DFT results

With DFT-LDA, we obtain for GeSi$_{6}$C [P3m1] a volume of 17 Å³ per atom.

With DFT (PBEsol), we obtain for PdNiGeSi [Pmc2$_{1}$] a lowest optical phonon at the zone centre (negative if imaginary) of 118.2 cm⁻¹, an electron-phonon coupling constant λ of 0.278 and an electrons' mean free path at 300 K of 10.78 nm.

Calculations on MgZn$_{3}$S$_{2}$Se$_{2}$ [R3m] (uniaxial [0001] strain of -1%) with r2SCAN+D3(BJ) yield an energy relative to the unstrained cell of 0.722 meV/atom and a uniaxial stress, positive in tension of -1.068 GPa.

Calculations on BaRa$_{3}$Pd$_{2}$O$_{6}$ [C2] with DFT-LDA yield a calculated band gap of 0.0 eV.

Calculations on VMn$_{2}$Al [Fm$\bar{3}$m] with AM05 (remark: doubtful) yield a volume of 12 Å³ per atom.

With AM05, we obtain for Mg$_{4}$ZnGa [I422] a density of states within about 0.2 eV of the Fermi level of 0.389 states/eV per atom.

Calculations on RbCsMgBrCl3 [I4mm] (+1% biaxial strain in the (001) plane) with PBEsol+D3(BJ)+SOC yield an energy relative to the unstrained cell of 0.944 meV/atom and a mean in-plane stress, positive in tension of 0.520 GPa.

Calculations on zincblende SnGe (biaxially strained by +1.5% in the (001) plane) with TM yield a density of states within about 0.2 eV of the Fermi level of 0.028 states/eV per atom, an energy relative to the unstrained cell of 3.293 meV/atom and a mean in-plane stress, positive in tension of 1.454 GPa.